Simulation summary

compound & space group & case & functional & result \\
\hline
ZrTaIr2GeSb & P-4m2 & (100) surface & DFT-r2SCAN & E_vac − EF 3.96 eV \\
LiZr2Ta2C3O2 & No. 166 & - & DFT-r2SCAN & crystal density 9.06 g/cc; formation energy ΔEcp relative to the most competing phases 44 meV atom⁻¹; cohesive energy 7.40 eV atom⁻¹; electronic DOS g(EF) 0.27 per eV per atom \\